Task: estimate the r2SCAN+rVV10 result for SrCO3·H2O (Cmcm).
Answer: heat of formation -1.89 eV per atom

Q: What does DFT-r2SCAN give for ZrTiGeSi3 (Pmma)?
A: The heat of formation is -0.56 eV per atom.

Q: What does r2SCAN+rVV10 give for triclinic Rh<sub>2</sub>Ge<sub>3</sub>Te<sub>3</sub> (P-1)?
A: The heat of formation is -0.32 eV per atom.

Task: estimate the r2SCAN+rVV10 result for rhombohedral CsSn<sub>7</sub>Se<sub>14</sub> (R-3).
Answer: heat of formation -0.50 eV per atom

Q: What does r2SCAN+rVV10 give for orthorhombic AgInS<sub>2</sub>?
A: The heat of formation is -0.55 eV per atom.

Task: estimate the DFT-PBEsol result for monoclinic TlCa<sub>2</sub>NbO<sub>6</sub> (P2<sub>1</sub>/c).
Answer: heat of formation -2.45 eV per atom

Task: estimate the optB86b-vdW result for rhombohedral Ga<sub>7</sub>Ge<sub>9</sub>Te<sub>8</sub> (R3m).
Answer: heat of formation -0.17 eV per atom

Q: What does DFT-r2SCAN give for CuV4O10 (C2/m)?
A: The heat of formation is -2.33 eV per atom.

Task: estimate the DFT-r2SCAN result for monoclinic TiAl (C2/m).
Answer: heat of formation -0.42 eV per atom
In the lab, TiAl (P4/mmm) shows a formation enthalpy of -72.8 kJ/mol (298 K).

Q: What does DFT-r2SCAN give for KGaS2 (I-42d)?
A: The heat of formation is -1.19 eV per atom.

Q: What does DFT-r2SCAN give for Mg4MnTaN6 (Fdd2)?
A: The heat of formation is -0.99 eV per atom.

Q: What does r2SCAN+rVV10 give for monoclinic Os<sub>3</sub>Sb<sub>2</sub>S<sub>4</sub> (P2<sub>1</sub>/c)?
A: The heat of formation is -0.20 eV per atom.